Formula	Space group	Case	Method	Remark	Result
BiCs5Mo4O16	C2/c	-	r2SCAN	-	volume 20 Å³ per atom
LuSc3Mo4C8	P-3m1	-	r2SCAN	-	net moment 0.0 μB per atom
InLiP2Zn	P-4m2	temperature: 300	Boltzmann equation in r2SCAN	-	mean lattice thermal conductivity in r2SCAN at 300 K 8.9 W/(m K); lattice thermal conductivity in its worst direction at 300 K by the Boltzmann equation in r2SCAN 6.86 W/(m K); ratio of the best direction's lattice thermal conductivity to the worst's at 300 K by the Boltzmann equation in r2SCAN 1.45; mean width of the phonons, as a share of their frequency, at 300 K by the Boltzmann equation in r2SCAN 2.15 %; share of the lattice thermal conductivity that is tunnelling between modes at 300 K by the Boltzmann equation in r2SCAN 1.27 %
BaCuS3Sc	Cmcm	-	Boltzmann equation in r2SCAN	-	share of the lattice thermal conductivity that is tunnelling between modes at 300 K by the Boltzmann equation in r2SCAN 6.00 %; ratio of the best direction's lattice thermal conductivity to the worst's at 300 K by the Boltzmann equation in r2SCAN 1.82; lattice thermal conductivity in its worst direction at 300 K by the Boltzmann equation in r2SCAN 2.37 W/(m K); mean width of the phonons, as a share of their frequency, at 300 K by the Boltzmann equation in r2SCAN 2.20 %; mean lattice thermal conductivity at 300 K by the Boltzmann equation in r2SCAN 3.15 W/(m K)
CoNi4Si8Zn2	I4/m	-	r2SCAN	-	volume 13 Å³ per atom
O4TaV	I41md	-	Boltzmann equation in r2SCAN+U	without scattering by spins	ratio of the best direction's lattice thermal conductivity to the worst's at 300 K by the Boltzmann equation in r2SCAN+U 1.05; lattice thermal conductivity in its worst direction at 300 K by the Boltzmann equation in r2SCAN+U 10.98 W/(m K); mean lattice thermal conductivity in r2SCAN+U at 300 K 11.34 W/(m K)
Cs6Ge6Tl6Zn	R-3m	-	Boltzmann equation in the hybrid HSE06	-	share of the lattice thermal conductivity that is tunnelling between modes at 300 K by the Boltzmann equation in HSE06 43.76 %; ratio of the best direction's lattice thermal conductivity to the worst's at 300 K by the Boltzmann equation in HSE06 1.46; lattice thermal conductivity in its worst direction at 300 K by the Boltzmann equation in HSE06 0.14 W/(m K); mean width of the phonons, as a share of their frequency, at 300 K by the Boltzmann equation in HSE06 7.78 %; mean lattice thermal conductivity in HSE06 at 300 K 0.18 W/(m K)
(121) Ba2GaLaSe2Te3 surface	Ima2	-	r2SCAN	perhaps lowered by a distortion	surface energy 0.4 J/m²
Mo2Si12Ta3V	C222	-	r2SCAN	-	volume 14 Å³ per atom
TiNbVO6	Pc	-	r2SCAN	-	theoretical band gap 0.4 eV
witherite (BaCO3)	Pnma	-	r2SCAN	-	net moment 0.0 μB per atom
Au3NV2	P-3m1	-	r2SCAN	-	shear modulus 49 GPa; Young's modulus 134 GPa